Q: What does r2SCAN+rVV10, calibrated give for LiFeP (P4/nmm, #129) (element: Fe)?
A: The Mössbauer isomer shift (IS) of iron-57 is 0.24 mm/s.